DFT results

At the r²SCAN level, IrPS (Pca2₁, orthorhombic) shows a SOC-corrected cohesive energy of 5.11 eV per atom.